DFT results

1. In1 Pd3 (Pm-3m, no. 221), uniaxially strained by +2% along [001]: PET-OMAD-S (machine-learned potential) V/N 15.7 Å3/atom
2. Br2 I1 Rb1 (R-3m, no. 166): PBEsol+D4 theoretical energy band gap 1.61 eV